Simulation summary

WMo3N4 in P-3m1, Nb substituting for W, 1 in 4 / TPSS / density of electronic states g(E) within roughly 0.4 eV on either side of the Fermi level: 0.402 states/eV per atom